Computed values

Compound  System  Functional  Remark  Result
monoclinic HfO2(-111) hydroxylated with 2.3 nm⁻² terminal and 2.3 nm⁻² bridging OH, then with 4.6 nm⁻² of the OH exchanged for F  one impact of a neutral 50 eV Ar atom, normal incidence, aimed 0.1 Å from the highest Hf atom, on a line passing 1.88 Å from an F 0.6 Å above the top and 0.10 Å from an Hf 0.4 Å below the top, slab at 0 K  PBEsol on r²SCAN geometries  not checked against measurements; the pseudopotentials make the closest collision's repulsion too high; one trajectory, not a mean; too near zero to tell its sign  total-energy difference, final state (relaxed slab, departed species at rest) minus initial state (undisturbed slab, free projectile) 0.00 eV
alpha-quartz silica  P replacing Si complexed with Hf replacing Si, charge 0, spin 1/2, about C1 symmetry, nucleus: O with 1 P at 1.58 Å and 1 Hf at 1.98 Å, 1.58 Å from the atom with the most spin  DD-PBE0 on HSE06 geometries  this charge is never the stable one  isotropic ¹⁷O HFCC -10.2 MHz; anisotropic ¹⁷O hyperfine coupling constant b (A∥ = a + 2b) -3.19 MHz; ¹⁷O NQCC -5.71 MHz; ∫(ρ↑ − ρ↓) dV over the atom's Voronoi cell 0.017 electrons